Simulation summary

PBEsol gives the band of the Si-O stretch of OH bonded to Si (mixed with the motion of the slab's own bonds; the higher in wavenumber of 2 such; one mode per cell) at the reacting site after the step O-H* + SiMe3(NMe2) → O-SiMe3* + HNMe2 on α-quartz SiO2(0001) surface with 9.7 geminal silanols/nm² (1.4 nm² per periodic cell) (remark: not checked against measurements; the product may have lower forms; rough, from few k-points) an infrared intensity per cell, sum of the two in-plane polarizations of 57 km/mol.
r2SCAN+rVV10 gives the band of the Si-N stretch of NH2 bonded to Si (mixed with the motion of the slab's own bonds; 5 modes per cell) at the reacting site before the step N-H* + Hf(NMe2)4 → N-Hf(NMe2)3* + HNMe2 on (0001) face of beta-Si3N4 carrying 6.0 NH2 sites and 6.0 NH sites per nm² (1.5 nm² per periodic cell) (remark: not checked against measurements) an IIR per cell (E ⊥ surface) of 110 km/mol.